Simulation summary

According to DFT-LDA, NiCoPdSi6 (Imm2, No. 44) has a mean density of states in a window of roughly ±0.2 eV centred on E_F of 0.177 states/eV per atom.
According to PET-MAD-S 1.6+D3(BJ) (machine-learned potential), krypton (Im-3m, No. 229) (P = 1 GPa) has a mean atomic volume of 39.0 Å³/atom.
At the r²SCAN+SOC level, GaIn2Mg3Sr3 (P-62m, No. 189) shows a mean atomic volume of 29.6 Å³/atom.
At the HSE06 hybrid DFT level, indium monobismuthide (P4/nmm, No. 129) (ε_biax = -1.2% in the (100) plane) (remark: doubtful) shows a mean density of states in a window of roughly ±0.2 eV centred on E_F of 0.116 states/eV per atom.
At the r2SCAN meta-GGA level, AsTe (Fm-3m, No. 225) shows a formation energy from the elements of 0.14 eV atom⁻¹.
According to HSE06 hybrid DFT, GaMgF5 (C2/c, No. 15) (ε_biax = -1.2% in the (100) plane) has a calculated minimum direct band gap of 7.879 eV, a hole effective mass m_h* harmonically averaged over directions of 3.631 m_e, an energy relative to the unstrained structure of 2.822 meV/atom and an average in-plane stress (tensile positive) of -2.584 GPa.
At the HSE06 hybrid DFT level, In4HgP4Te (R3m, No. 160) shows a mean atomic volume of 27.3 Å³/atom.
At the r2SCAN meta-GGA level, SnGe3Si10 (R3m, No. 160) (ε_biax = +2% in the (0001) plane) shows an a of 4.005 angstrom, a c-axis length of 67.19 angstrom, a D_calc of 3.296 g/cm3, an average nearest-neighbor distance of 2.396 angstrom, a smallest first-neighbour distance of germanium of 2.385 angstrom and a largest Ge–ligand distance in the first coordination shell of 2.545 angstrom.
At the MS-PBEl level, Mn2Co5Pt (P4mm) (remark: doubtful: it includes the strain energy of another functional's geometry) shows a formation energy from the elements of -0.13 eV atom⁻¹.
At the GGA-PBEsol level, VLuNO (P4/mmm, No. 123) shows a formation energy from the elements of -1.82 eV atom⁻¹.
According to EV93, VAg2BaTeS2Se (P1, No. 1) has a total magnetic moment per atom of 0.12 μB/atom.
At the TASK level, ZrAl4GeS10 (Amm2, No. 38) (ε_biax = -0.5% in the (100) plane) shows a hole effective mass m_h* harmonically averaged over directions of 0.577 m_e.
According to r²SCAN+D3(BJ), bis(methylammonium) hexafluorosilicate (C2/c, No. 15) has an a of 9.534 angstrom, a lattice constant b of 9.532 angstrom, a D_calc of 1.665 g/cm3, an average nearest-neighbor distance of 1.249 angstrom, an angle between the a and c axes of the conventional cell of 99.06 degrees and a smallest first-neighbour distance of silicon of 1.679 angstrom.
According to r2SCAN meta-GGA, AlCuAgPt (Pmmm, No. 47) (sheared by +1.5% between the [010] and [100] axes) has a mean density of states in a window of roughly ±0.2 eV centred on E_F of 0.350 states/eV per atom, an average v_F of 7.551 10⁵ m/s, an energy relative to the unstrained structure of 1.007 meV/atom and a shearing stress of 1.470 GPa.
At the GGA-PBEsol level, Cd2PtPd2O8 (C2/m, No. 12) shows a median photon energy hν for optical transitions of 3.817 eV.
According to CAM-B3LYP+SOC, NaLuTe2 (R-3m) has a calculated minimum direct band gap of 5.461 eV.